Na4CrSO8 [Amm2] by PBE → calculated band gap 2.76 eV
MgZnO2(010) surface [C2/m], thickness t = 7.5 Å by PBE → ionization potential 4.80 eV